Computed values

Crystal & Case & Functional & Remark & Equilibrium trap charge state with E$_F$ at E$_v$ of a-InGaZnO$_4$ [e] & Equilibrium charge state at E$_F$ = E$_C$ in a-InGaZnO$_4$ [e] \\
\hline
interstitial O near the a-HfO$_2$/a-InGaZnO$_4$ interface & interface #2, 5.9 Å into a-InGaZnO$_4$, bonds: In ×1, O ×1, Zn ×1 for charge 0 and Ga ×1, In ×1, Zn ×1 for charge -2 & DFT (r2SCAN) & one site in one model; shallow levels aren't counted; its depth differs with its charge & 0.00 & -2 \\
interstitial Cl near the a-SiO$_2$/a-InGaZnO$_4$ interface & on the a-InGaZnO$_4$ side, 0.1 Å from interface 2, bonds: 1 O at charge +1, 1 In and 1 Si at charge -1 & TASK & one site in one model; shallow levels aren't counted & 1 & -1 \\